First-principles data

A surface Si atom (bonded to H and 2 Si, and to C of the adsorbate; 0.1 Å above the adsorbate-free surface's top heavy atom; one of 2 alike) beside reacted 3-hexyne (inserted into a surface Si-Si bond) on H–Si(100)(2×1) with one Si–H bond per dimer atom (coverage 0.85 per nm²) was studied in PBEsol ΔSCF on r2SCAN+rVV10 geometries (remark: other products may be lower), where its Si 2p3/2 core ionization energy (relative to the vacuum level of the surface with no adsorbate, calibrated using one experimental peak) equals 104.29 eV and its Si 2p3/2 chemical shift referenced to the substrate's own Si 2p3/2 line equals 0.30 eV.